[r2SCAN+rVV10 with HSE06 band edges] P63/mmc LaSeF(0001) on P21/m V2O5(001): ΔEv (film relative to the substrate) = 2.18 eV, ΔEc (film relative to the substrate) = 1.79 eV
[r2SCAN+rVV10 with HSE06 band edges] HfO2(001) [P42/nmc]/BN(100) [F-43m], lattice match 2: ΔEv (film relative to the substrate) = -1.94 eV, ΔEc (film relative to the substrate) = -1.43 eV
[r2SCAN+rVV10 with HSE06 band edges] La2Si2O7(011) [P21/c]/NdRhO3(100) [Pnma] (remark: 4f levels left out): ΔEv (film relative to the substrate) = -0.596 eV, ΔEc (film relative to the substrate) = 4.09 eV
[r2SCAN+rVV10 with HSE06 band edges] SiC2N4(100) [Pn-3m]/BaSe(100) [Fm-3m]: ΔEv (film relative to the substrate) = -1.30 eV, ΔEc (film relative to the substrate) = 1.59 eV
[r2SCAN+rVV10 with HSE06 band edges] Pbcn AlTaO4(010) on P63/mmc AgCoO2(0001): ΔEv (film relative to the substrate) = -2.97 eV, ΔEc (film relative to the substrate) = -0.785 eV
[r2SCAN+rVV10 with HSE06 band edges] Fm-3m PbSe(110) on Ia-3 Y2O3(110): ΔEv (film relative to the substrate) = 2.52 eV, ΔEc (film relative to the substrate) = -2.85 eV
[r2SCAN+rVV10 with HSE06 band edges] GeTe(110) [Fm-3m]/CuGaSe2(101) [I-42d]: ΔEv (film relative to the substrate) = 0.947 eV, ΔEc (film relative to the substrate) = -0.135 eV
[r2SCAN+rVV10 with HSE06 band edges] I-42d CdGeAs2(110) on Pnma GeS(100): ΔEv (film relative to the substrate) = 0.0548 eV, ΔEc (film relative to the substrate) = -1.18 eV
[r2SCAN+rVV10 with HSE06 band edges] NdCuS2(110) [P21/c]/Ga2AsP(100) [P-4m2] [zincblende (110)] (remark: 4f levels left out): ΔEv (film relative to the substrate) = 0.00451 eV, ΔEc (film relative to the substrate) = 0.316 eV
[r2SCAN+rVV10 with HSE06 band edges] CaZrO3(001) [Pnma]/InGaP2(100) [P-4m2] [zincblende (110)]: ΔEv (film relative to the substrate) = -2.92 eV, ΔEc (film relative to the substrate) = 0.931 eV
[r2SCAN+rVV10 with HSE06 band edges] BaMgF4(010) [Cmc21]/AgAlS2(101) [I-42d]: ΔEv (film relative to the substrate) = -3.90 eV, ΔEc (film relative to the substrate) = 2.38 eV
[r2SCAN+rVV10 with HSE06 band edges] BaTiO3(100) [P4mm]/InP(110) [F-43m]: ΔEv (film relative to the substrate) = -1.97 eV, ΔEc (film relative to the substrate) = -0.0640 eV
[r2SCAN+rVV10 with HSE06 band edges] Fm-3m K2SnCl6(110) on Pnma Ca2SiO4(100): ΔEv (film relative to the substrate) = -1.11 eV, ΔEc (film relative to the substrate) = -3.35 eV
[r2SCAN+rVV10 with HSE06 band edges] RuS2(100) [Pa-3]/BaO(100) [Fm-3m]: ΔEv (film relative to the substrate) = -0.768 eV, ΔEc (film relative to the substrate) = -2.25 eV
[r2SCAN+rVV10 with HSE06 band edges] NaF(100) [Fm-3m]/Te2SO7(010) [Pmn21]: ΔEv (film relative to the substrate) = 0.730 eV, ΔEc (film relative to the substrate) = 4.74 eV
[r2SCAN+rVV10 with HSE06 band edges] AlAs(100) [F-43m]/Rb2HgO2(001) [I4/mmm]: ΔEv (film relative to the substrate) = 2.94 eV, ΔEc (film relative to the substrate) = 1.52 eV
[r2SCAN+rVV10 with HSE06 band edges] Si(110) [Fd-3m]/NiF2(110) [P42/mnm], lattice match 2: ΔEv (film relative to the substrate) = 3.34 eV, ΔEc (film relative to the substrate) = -1.53 eV
[r2SCAN+rVV10 with HSE06 band edges] Al2O3(100) [C2/m]/BaTiO3(010) [Amm2], lattice match 3: ΔEv (film relative to the substrate) = 0.544 eV, ΔEc (film relative to the substrate) = 3.67 eV
[r2SCAN+rVV10 with HSE06 band edges] RbSmS2(10-14) [R-3m]/LaBr3(10-10) [P63/m] (remark: 4f levels left out): ΔEv (film relative to the substrate) = 1.13 eV, ΔEc (film relative to the substrate) = -0.183 eV
[r2SCAN+rVV10 with HSE06 band edges] Pnma LaLuO3(100) on F-43m BAs(110): ΔEv (film relative to the substrate) = -3.36 eV, ΔEc (film relative to the substrate) = 1.44 eV
[r2SCAN+rVV10 with HSE06 band edges] Te(10-10) [P3121]/In6S7(001) [P21/m]: ΔEv (film relative to the substrate) = 0.519 eV, ΔEc (film relative to the substrate) = 0.226 eV
[r2SCAN+rVV10 with HSE06 band edges] CaO(100) [Fm-3m]/AlF3(10-14) [R-3c], lattice match 3: ΔEv (film relative to the substrate) = 5.92 eV, ΔEc (film relative to the substrate) = 0.489 eV
[r2SCAN+rVV10 with HSE06 band edges] Fm-3m Rb2PtCl6(111) on P3121 Te(10-10): ΔEv (film relative to the substrate) = -2.62 eV, ΔEc (film relative to the substrate) = -0.0151 eV
[r2SCAN+rVV10 with HSE06 band edges] Ar(100) [Fm-3m]/Si(110) [Fd-3m], lattice match 3: ΔEv (film relative to the substrate) = -5.52 eV, ΔEc (film relative to the substrate) = 3.78 eV